Computed values

| crystal | space group | method | result |
|---|---|---|---|
| Mg2AgGaS4 | I-42m | PBEsol | elastic modulus C33 75.15 GPa; elastic modulus C44 26.65 GPa; VRH Poisson's ratio 0.362; polycrystalline P-wave velocity 5.159 km/s; transverse wave speed cT in a polycrystalline solid 2.401 km/s; Debye temperature derived from elastic moduli 288.6 K |
| Hf2Al | P63/mmc | PBEsol | elastic modulus C33 225.8 GPa; elastic modulus C44 65.89 GPa; maximum zone-centre phonon frequency ω_max of the modelled cell 306.0 1/cm; VRH Poisson's ratio 0.273; polycrystalline P-wave velocity 4.303 km/s; transverse wave speed cT in a polycrystalline solid 2.406 km/s |
| Ru2NiCu5 | P3m1 | r2SCAN | elastic modulus C33 326.4 GPa; elastic modulus C44 58.06 GPa; VRH Poisson's ratio 0.343; polycrystalline P-wave velocity 5.449 km/s; transverse wave speed cT in a polycrystalline solid 2.662 km/s; Debye temperature derived from elastic moduli 388.0 K |
| Co2Zn2Ga | P4/mbm | PBEsol | elastic modulus C33 184.0 GPa; elastic modulus C44 73.33 GPa; VRH Poisson's ratio 0.318; polycrystalline P-wave velocity 5.291 km/s; transverse wave speed cT in a polycrystalline solid 2.735 km/s; Debye temperature derived from elastic moduli 389.9 K |
| Ti2V2CN3 | R-3m | PBEsol | elastic modulus C33 535.0 GPa; elastic modulus C44 225.3 GPa; VRH Poisson's ratio 0.242; polycrystalline P-wave velocity 9.921 km/s; transverse wave speed cT in a polycrystalline solid 5.789 km/s; Debye temperature derived from elastic moduli 919.3 K |
| Pd8Al | I4/mmm | PBEsol | elastic modulus C33 239.2 GPa; elastic modulus C44 88.56 GPa; VRH Poisson's ratio 0.370; polycrystalline P-wave velocity 4.946 km/s; transverse wave speed cT in a polycrystalline solid 2.244 km/s; Debye temperature derived from elastic moduli 309.6 K |
| SrB2C2 | I4/mcm | PBEsol | elastic modulus C33 155.2 GPa; elastic modulus C44 61.63 GPa; VRH Poisson's ratio 0.211; polycrystalline P-wave velocity 8.333 km/s; transverse wave speed cT in a polycrystalline solid 5.043 km/s; Debye temperature derived from elastic moduli 732.6 K |
| HfRuPtSi2 | I-4m2 | PBEsol | elastic modulus C33 381.2 GPa; elastic modulus C44 73.91 GPa; VRH Poisson's ratio 0.307; polycrystalline P-wave velocity 5.425 km/s; transverse wave speed cT in a polycrystalline solid 2.865 km/s; Debye temperature derived from elastic moduli 384.8 K |
| HfPd5Al | P4/mmm | HSEsol | elastic modulus C33 256.6 GPa; elastic modulus C44 84.93 GPa; VRH Poisson's ratio 0.315 |
| Sc2ZrAl6 | P6/mmm | PBEsol | elastic modulus C33 158.6 GPa; elastic modulus C44 85.03 GPa; VRH Poisson's ratio 0.192; polycrystalline P-wave velocity 7.461 km/s; transverse wave speed cT in a polycrystalline solid 4.608 km/s; Debye temperature derived from elastic moduli 579.1 K |
| ordered SnSi1.5Ge1.5C | I-4m2 | PBEsol | elastic modulus C33 126.0 GPa; elastic modulus C44 61.74 GPa; VRH Poisson's ratio 0.323; empirically estimated Vickers hardness 5.826 GPa; polycrystalline P-wave velocity 5.409 km/s; transverse wave speed cT in a polycrystalline solid 2.767 km/s |
| Zr4NiZn3 | P4/mmm | PBEsol | elastic modulus C33 146.1 GPa; elastic modulus C44 32.00 GPa; VRH Poisson's ratio 0.392; polycrystalline P-wave velocity 4.687 km/s; transverse wave speed cT in a polycrystalline solid 1.975 km/s; Debye temperature derived from elastic moduli 257.0 K |
| Ti4InSiC2 | P-6m2 | PBEsol | elastic modulus C33 295.8 GPa; elastic modulus C44 117.6 GPa; VRH Poisson's ratio 0.205; polycrystalline P-wave velocity 7.519 km/s; transverse wave speed cT in a polycrystalline solid 4.582 km/s; Debye temperature derived from elastic moduli 631.0 K |
| Ir2Pd3 | R-3m | PBEsol | elastic modulus C33 441.3 GPa; elastic modulus C44 88.47 GPa; VRH Poisson's ratio 0.315; polycrystalline P-wave velocity 5.033 km/s; transverse wave speed cT in a polycrystalline solid 2.616 km/s; Debye temperature derived from elastic moduli 359.0 K |
| ScTiSnN | P63mc | PBEsol | elastic modulus C33 265.7 GPa; elastic modulus C44 92.68 GPa; VRH Poisson's ratio 0.229; polycrystalline P-wave velocity 6.448 km/s; transverse wave speed cT in a polycrystalline solid 3.822 km/s; Debye temperature derived from elastic moduli 509.0 K |
| Ta2NbWC2 | P3m1 | PBEsol | elastic modulus C33 509.6 GPa; elastic modulus C44 131.8 GPa; VRH Poisson's ratio 0.272; polycrystalline P-wave velocity 5.868 km/s; transverse wave speed cT in a polycrystalline solid 3.282 km/s; Debye temperature derived from elastic moduli 459.0 K |
| IrCo4Al5 | P4/mmm | PBEsol | elastic modulus C33 342.4 GPa; elastic modulus C44 145.9 GPa; VRH Poisson's ratio 0.252; polycrystalline P-wave velocity 6.766 km/s; transverse wave speed cT in a polycrystalline solid 3.894 km/s; Debye temperature derived from elastic moduli 566.9 K |
| V4AuAlC2 | P-6m2 | PBEsol | elastic modulus C33 349.1 GPa; elastic modulus C44 115.2 GPa; VRH Poisson's ratio 0.248; polycrystalline P-wave velocity 6.787 km/s; transverse wave speed cT in a polycrystalline solid 3.930 km/s; Debye temperature derived from elastic moduli 568.8 K |
| VHg2Ga | P4/mmm | HSE06 | elastic modulus C33 164.4 GPa; elastic modulus C44 47.31 GPa; VRH Poisson's ratio 0.331; polycrystalline P-wave velocity 3.700 km/s; transverse wave speed cT in a polycrystalline solid 1.859 km/s; Debye temperature derived from elastic moduli 238.6 K |
| Cs2TaCl6 | P-3m1 | r2SCAN | elastic modulus C33 24.47 GPa; elastic modulus C44 5.44 GPa; VRH Poisson's ratio 0.279; polycrystalline P-wave velocity 2.546 km/s; transverse wave speed cT in a polycrystalline solid 1.410 km/s; Debye temperature derived from elastic moduli 150.1 K |
| Li2TlCl3 | P-4m2 | r2SCAN | elastic modulus C33 38.38 GPa; elastic modulus C44 12.58 GPa; VRH Poisson's ratio 0.328; polycrystalline P-wave velocity 3.245 km/s; transverse wave speed cT in a polycrystalline solid 1.643 km/s; Debye temperature derived from elastic moduli 192.4 K |
| ScRh4 | I4/m | PBEsol | elastic modulus C33 318.5 GPa; elastic modulus C44 141.4 GPa; VRH Poisson's ratio 0.286; polycrystalline P-wave velocity 5.863 km/s; transverse wave speed cT in a polycrystalline solid 3.208 km/s; Debye temperature derived from elastic moduli 437.7 K |
| Sc3ZrPd2 | P4/mmm | PBEsol | elastic modulus C33 118.2 GPa; elastic modulus C44 51.97 GPa; VRH Poisson's ratio 0.323; polycrystalline P-wave velocity 4.890 km/s; transverse wave speed cT in a polycrystalline solid 2.500 km/s; Debye temperature derived from elastic moduli 311.9 K |
| Y3Au2Ga | P4/mmm | PBEsol | elastic modulus C33 122.5 GPa; elastic modulus C44 41.83 GPa; VRH Poisson's ratio 0.319; polycrystalline P-wave velocity 3.846 km/s; transverse wave speed cT in a polycrystalline solid 1.984 km/s; Debye temperature derived from elastic moduli 235.1 K |
| MgNi2Si2 | I4/mmm | PBEsol | elastic modulus C33 216.5 GPa; elastic modulus C44 30.16 GPa; VRH Poisson's ratio 0.401; polycrystalline P-wave velocity 5.949 km/s; transverse wave speed cT in a polycrystalline solid 2.421 km/s; Debye temperature derived from elastic moduli 340.4 K |
| CaPd3Au2 | P6/mmm | PBEsol | elastic modulus C33 278.8 GPa; elastic modulus C44 47.02 GPa; VRH Poisson's ratio 0.322 |
| RhPt3Cu12 | P4/mmm | PBEsol | elastic modulus C33 236.2 GPa; elastic modulus C44 94.99 GPa; VRH Poisson's ratio 0.366 |
| Sc3Co2Zn | P4/mmm | PBEsol | elastic modulus C33 156.8 GPa; elastic modulus C44 55.21 GPa; VRH Poisson's ratio 0.296; polycrystalline P-wave velocity 5.642 km/s; transverse wave speed cT in a polycrystalline solid 3.039 km/s; Debye temperature derived from elastic moduli 403.4 K |
| MoPt5 | P-62m | PBEsol | elastic modulus C33 449.9 GPa; elastic modulus C44 43.22 GPa; VRH Poisson's ratio 0.381; polycrystalline P-wave velocity 4.494 km/s; transverse wave speed cT in a polycrystalline solid 1.972 km/s; Debye temperature derived from elastic moduli 268.7 K |
| Ti4ZnN3 | P63/mmc | HSE06 | elastic modulus C33 334.2 GPa; elastic modulus C44 121.0 GPa; VRH Poisson's ratio 0.228 |
| Ru3CuAl2 | P-3m1 | PBEsol | elastic modulus C33 447.3 GPa; elastic modulus C44 90.76 GPa; VRH Poisson's ratio 0.296; polycrystalline P-wave velocity 6.415 km/s; transverse wave speed cT in a polycrystalline solid 3.453 km/s; Debye temperature derived from elastic moduli 488.8 K |
| RhGa4Al | I4/mcm | HISS | elastic modulus C33 230.7 GPa; elastic modulus C44 17.64 GPa; VRH Poisson's ratio 0.348 |